Computed values

| compound | symmetry | theory | calculated minimum vertical gap between the valence and conduction bands [eV] | QP renormalization factor Z<sub>VBM</sub> | Z factor at the conduction band edge | calculated E<sub>g</sub>^SOC [eV] | calculated E<sub>g</sub>^dir (with SOC) [eV] |
|---|---|---|---|---|---|---|---|
| cesium dihydrogen arsenate (CsH<sub>2</sub>AsO<sub>4</sub>) | Fdd2 | GW (G0W0@r2SCAN) | 7.65 | 0.79 | 0.86 | 7.65 | 7.65 |